Computed values

cesium rubidium iodide (CsRb3I8) in Cm, no. 8 was studied in DFT-r2SCAN, where its average volume per atom equals 53.6 Å³/atom. Within DFT-HSE06, cobalt tin germanide (Co2SnGe2) in P-3m1, no. 164 is found to have a lowest zone-center optical phonon frequency (negative if imaginary) of 52.71 cm^-1.